Calculated properties

Formula & Symmetry & System & Method & Remark & Result \\
\hline
ordered Mg$_{0.5}$Zn$_{0.5}$Cl$_2$ & - & two-dimensional structure & PBEsol & - & ionization energy 7.86 eV \\
ordered GaSe$_{0.5}$S$_{0.5}$ & - & two-dimensional structure & r²SCAN & doubtful & electron affinity 3.50 eV \\
gamma-zirconium monohydride & - & $\mathrm{V_{Zr}}$ (q = 0) defect, 32-atom cell & PBEsol & - & mean outward shift of the defect site's first shell of neighbours -0.167 Å; largest shift of a host atom 0.239 Å \\
LaBC & I4mm, #107 & - & LDA+SOC & - & volume 17.5 Å³/atom \\
Hf2S & P63/mmc & - & PET-OMAD-S (machine-learned potential) & - & volume 18.9 Å³/atom \\
LuAgV$_4$O$_{12}$ & P-1, #2 & - & B3LYP & - & calculated widest gap near the Fermi level 2.995 eV; calculated gap between filled and empty levels 2.995 eV \\
Ge3Si3N8 & R-3m & neutral Ge vacancy (6-fold site), 28-atom cell & PBEsol & - & calculated widest gap near the Fermi level 1.667 eV; calculated gap between filled and empty levels 0.000 eV \\
Zr$_2$SO$_3$ & Pmn2$_1$, #31 & - & SevenNet-l3i5 (machine-learned potential) & - & bulk modulus 160 GPa \\
Mg$_3$Zn$_2$CdS$_3$Se$_3$ & P31m, #157 & - & r2SCAN+D3(BJ)-ATM & - & transverse speed of sound in a polycrystal 2.353 km/s; elastic Debye temperature 275.1 K \\
Ga3Al2As4Sb & Imm2 & - & PBEsol & - & hole mass (harmonic mean over directions) 0.089 m_e \\
(100)-oriented FeB-type zirconium monosilicide surface & - & 13.9 Å film & PBE & - & work function 2.64 eV \\
ordered NbAs$_{0.75}$P$_{0.25}$ & Cm, #8 & - & PET-OMAD-S (machine-learned potential) & - & formation energy -0.83 eV/atom \\